DFT results

HSE06 hybrid DFT gives Ca2LaNbO6 [P21/c] (-0.5% uniaxial strain along [001]) a calculated direct band gap of 5.056 eV.
HSE06 hybrid DFT predicts that Ba5 Hf4 O13 [I4/mmm] (-1% uniaxial strain along [001]) has a calculated direct band gap of 5.276 eV.
DD-RSH-CAM+SOC predicts that Sb2 Se2 Te1 [R-3m] has a calculated direct band gap of 0.524 eV.
HSE06 hybrid DFT predicts that Cs1 O8 Sc1 Se2 [P-3m1] (on the lattice of ScTlSe2O8) has a calculated direct band gap of 5.939 eV and a median optical transition energy of 12.28 eV.
DFT-LDA predicts that Kr [Fm-3m] has a calculated direct band gap of 6.792 eV. Experimentally, Kr (solid, Fm-3m) has a band gap of 11.62 eV (4.2 K, exciton absorption series limit).
HSE06 hybrid DFT predicts that B8 MgTe (+4.5% biaxial strain in the (0001) plane) has a calculated direct band gap of 1.643 eV, a mh* (harmonic average over directions) of 0.270 mₑ, an elastic strain energy of 32.80 meV/atom and an avg. in-plane stress (+ = tension) of 4.198 GPa. When unstrained MgTe (zincblende, F-43m) is measured, the band gap is 3.4 eV (direct, low temperature).
DFT (PBEsol) gives Cd7 Hg1 S7 Se1 [R3m] a calculated direct band gap of 0.149 eV.
WC predicts that Al1 Ba1 O4 Sc1 [Imma] has a calculated direct band gap of 3.012 eV.
HSE06 hybrid DFT predicts that wurtzite ZnS [P63mc] (started as wurtzite) has a calculated direct band gap of 3.367 eV and an energy relative to the P63mc phase of 1.33 meV/atom. Experimentally, it has a band gap of 3.91 eV (2H, 2 K, gap at Gamma).
HSE06 hybrid DFT predicts that BaSP2O8 [C2/m] has a calculated direct band gap of 3.980 eV.
r²SCAN+D4 gives Bi2 O6 Te1 [Cmce] (+2% uniaxial strain along [010]) a calculated direct band gap of 2.065 eV.
DD-r²SCANH gives C2 K1 O2 Rb1 [Cmcm] a calculated direct band gap of 5.177 eV.
r²SCAN0 gives CuAu-ordered CuInS2 (+1% uniaxial strain along [110], other dimensions held) a calculated direct band gap of 2.075 eV and a median optical transition energy of 7.027 eV. As measured, unstrained CuInS2 (chalcopyrite, I-42d) has a band gap of 1.5 eV (298 K).
evGW0@r²SCAN gives He [Fm-3m] (at 4 GPa) a calculated direct band gap of 29.10 eV.
TM gives Bi6S2Se2Te5 [C2/m] a calculated direct band gap of 0.691 eV.
optB88-vdW predicts that C7H7NO2S4 [P21/c] has a calculated direct band gap of 1.370 eV.
DFT (PBEsol) gives SrCaMg4Al4N8 [P1] (+1.5% biaxial strain in the (001) plane) a calculated direct band gap of 2.317 eV.
B3PW91 gives Br4 Cl2 Ge3 [P-3m1] (+2.4% biaxial strain in the (0001) plane) a calculated direct band gap of 3.532 eV.
rev-vdW-DF2 gives SnGeSSe [P21/m] (+2% biaxial strain in the (001) plane, other dimensions held) a calculated direct band gap of 1.089 eV.
PBE0@PBE gives O3 Rb2 Sn2 [R-3m] (+2.4% shear strain between [1-100] and [0001]) a calculated direct band gap of 2.320 eV.
HSE06+D3(BJ) predicts that C8H18P2O4 [C2/m] has a calculated direct band gap of 5.531 eV.
GW (G0W0 from r²SCAN) gives O6 Pb2 Sn1 Zr1 [Pmm2] (+2% biaxial strain in the (001) plane) a calculated direct band gap of 3.767 eV.
MVS predicts that As1 Be1 Na1 [P63/mmc] (-2% biaxial strain in the (10-10) plane) has a calculated direct band gap of 2.607 eV.
r²SCANh gives Ac2 O4 Zn1 [I4/mmm] a calculated direct band gap of 4.241 eV.